We ran r2SCAN on Ba2RhTaO6 (P63/mmc, no. 194) and found that its wavenumber of the most intense infrared band is 502 cm⁻¹, its integrated molar absorption coefficient of the strongest IR band is 1861 km/mol, its summed IR intensity ΣI_IR is 11276 km/mol and its highest infrared-active longitudinal optical mode frequency is 846 cm⁻¹.
We ran r2SCAN on Ca4SnS5 (I4) (at 600 K) and found that its upper cut-off frequency enclosing 50% of the integrated spectral thermal conductivity κ(ω) for 100 nm grains is 111 cm⁻¹ and its upper cut-off frequency enclosing 90% of the integrated spectral thermal conductivity κ(ω) for 100 nm grains is 230 cm⁻¹.
We ran HSE06 + SOC on Pd3PtS4 (P42/m, no. 84) and found that its intrinsic a-axis thermopower at 600 K is -697 μV/K, its intrinsic a-axis thermopower at 900 K is -520 μV/K, its Seebeck coefficient S_c of the undoped material at 600 K is 471 μV/K and its Seebeck coefficient S_c of the undoped material at 900 K is 306 μV/K.
We ran r²SCAN+rVV10 on CdI2-type PtO2 (for T = 600 K) and found that its median phonon MFP for thermal transport is 140 nm, its median phonon group velocity (heat-carrying modes) is 4.0 km s⁻¹ and its median phonon lifetime (heat-carrying modes) is 27 ps.